With r2SCAN on HSE06 geometries, we obtain for Li_Al in w-aluminium nitride (charge 0, spin 1, about Cs symmetry, nucleus: Al with 4 N at 1.87 to 1.91 Å, 1.91 Å from the atom with the most spin) a quadrupole coupling eQVzz/h of ²⁷Al of 5.57 MHz and a net spin on the atom (in its Voronoi cell) of -0.001 electrons. With r2SCAN on HSE06 geometries, we obtain for F_O-Zn_Al in corundum (aluminum(III) oxide) (charge -1, spin 1/2, about C1 symmetry, nucleus: Al with 6 O at 1.85 to 1.98 Å, 4.71 Å from the atom with the most spin) (remark: this charge is never the stable one) a quadrupole coupling eQVzz/h of ²⁷Al of 2.00 MHz and a net spin on the atom (in its Voronoi cell) of 0.010 electrons.